amorphous WO3 with 4.1 OH per nm² (a model of tungsten's native oxide) versus methylated amorphous SiO2 (a model of SiOCH), with 2.8 Si-CH3 and 1.4 OH per nm², initial uptake of bis(ethylcyclopentadienyl)ruthenium with no inhibitor, at 10 Pa precursor
functional: transition-state theory on optB88-vdW//r2SCAN+rVV10 (no better than guessing on published processes)
remark: r2SCAN+rVV10 missed its lab check on sticking probabilities; first steps on ideal surfaces, not a film's selectivity; one patch of a glass that a learned potential made; the slab may have a lower form; this approach missed its lab check on selectivity; uptake on SiOCH may be too high; uptake on oxidised W may be too low
lg of the uptake rate on surface-oxidised W relative to that on SiOCH, at 250 °C: 9.1
lg of the uptake rate on surface-oxidised W relative to that on SiOCH, at 350 °C: 7.7